formula, case, method, remark, result
a-Al2O3 (7.2 OH/nm²), "reaction OH* + nPrCOOH → C4H7O2* + H2O (nPrCOOH = butanoic acid), at a gas pressure of 10 Pa, in a 1.11 nm² simulation cell", transition-state theory on ωB97M-V//r2SCAN+rVV10, r2SCAN+rVV10 missed its lab check on sticking probabilities; one patch of a glass that a learned potential made; other bonds change too; the slab has a lower form; with estimated vibrations, "common logarithm of the net per-site reaction rate in s⁻¹ at 150 °C, competition from other reactions ignored 4.4; common logarithm of the net per-site reaction rate in s⁻¹ at 250 °C, competition from other reactions ignored 4.4; common logarithm of the net per-site reaction rate in s⁻¹ at 350 °C, competition from other reactions ignored 4.3; common logarithm of the net per-site reaction rate in s⁻¹ at 450 °C, competition from other reactions ignored 4.2"
gaseous MoO3, 10 Pa in a N2 background of 100 Pa, unimolecular rate theory on PBE0-D3(BJ), the same calculation in ωB97M-V missed its lab check on main-group rates, common logarithm of the upper bound to the total one-step unimolecular thermal decomposition rate in s⁻¹ at 100 °C -63.7; common logarithm of the upper bound to the total one-step unimolecular thermal decomposition rate in s⁻¹ at 200 °C -47.4; common logarithm of the upper bound to the total one-step unimolecular thermal decomposition rate in s⁻¹ at 300 °C -37.0; common logarithm of the upper bound to the total one-step unimolecular thermal decomposition rate in s⁻¹ at 400 °C -29.6
pseudomorphic Pd film on the bare ZrN(100) surface, -, r2SCAN+rVV10, this method missed its lab check on wetting; this method wrongly makes the bulk metal magnetic, "formation energy per atom of monolayer 1 relative to the unstrained bulk metal (negative = wetting) 0.54 eV; per-atom energy of added monolayer 2 with the unstrained bulk metal as zero -0.09 eV; per-atom energy of added monolayer 3 with the unstrained bulk metal as zero 0.01 eV; Δγ for the first monolayer, bulk-metal reference 0.82 J/m^2"
gaseous FeF, name: iron monofluoride, ωB97M-V//ωB97X-D3(BJ), "the quartet is spin-contaminated, so the true gap may differ much; a ground state's spin is unsure", electronic spin-state splitting E_quartet − E_sextet 0.02 eV